DFT results

When the gas-phase reaction ScFCl2 → ScCl2 + F is calculated with PBE0-D3(BJ), the Sc-F bond distance to the departing ligand in the reactant complex is 1.814 Å, the total Wiberg-Mayer bond index to the leaving ligand is 0.85, the relaxed force constant of the cleaved bond, before cleavage is 385 N/m, the QTAIM charge of the leaving ligand in the reactant is -0.70 e and the D_e (frozen fragment geometries) is 642 kJ mol⁻¹. When the gas-phase reaction ScCp2F → ScCp2 + F is calculated with PBE0-D3(BJ), the Sc-F bond distance to the departing ligand in the reactant complex is 1.870 Å, the total Wiberg-Mayer bond index to the leaving ligand is 0.75, the relaxed force constant of the cleaved bond, before cleavage is 296 N/m, the QTAIM charge of the leaving ligand in the reactant is -0.76 e and the D_e (frozen fragment geometries) is 634 kJ mol⁻¹.